| Formula | System | Functional | Remark | ⁷¹Ga C_Q [MHz] | Asymmetry parameter of the nuclear quadrupole interaction |
|---|---|---|---|---|---|
| amorphous InGaZnO4 (cooled at 3 K/ps) | Ga atom (bonded to 4 O; 3.33 Å from the defect) at an O vacancy holding one H (charge +1; as H on metal; the missing O was bonded to 2 In and 1 Ga; nearest metals Ga at 1.9 Å, In at 2.0 Å, In at 2.4 Å, Ga at 3.3 Å and Zn at 3.4 Å) | DFT-r2SCAN | such values missed their lab check; a learned potential made the glass | -15.5 | 0.62 |